DFT results

GGA-PBEsol predicts that Li in an interstitial position in InGaZnO4 (P2/m) (ordered-cation model, at the energy minimum of the migration pathway) (remark: a rival form or path lies close; not checked against measurements) has a relaxation volume (charge +1, Fermi level at the valence band top) of 6.1 Å³ and a relaxation volume (charge +1, Fermi level at the conduction band bottom) of 9.5 Å³.
RPBE//r2SCAN+rVV10 predicts that the etch step (*O)3Si(OH) + HF(g) + HF(g) → (*O)2SiF(OH) + *OH + HF(g) (HF breaking the Si-O back bond, with a second HF as the proton's relay) on amorphous SiO2 surface with 4.1 OH nm⁻² (Si site with initial Si–O bond lengths of 1.59, 1.61, 1.64 and 1.65 Å, cell area 1.45 nm²) (remark: not checked against measurements; a better way to the gas may need less; one patch of a glass that a learned potential made; one site of one small amorphous model; the surface is metastable, as it has a lower form) has a desorption energy of the gaseous product of 0.08 eV.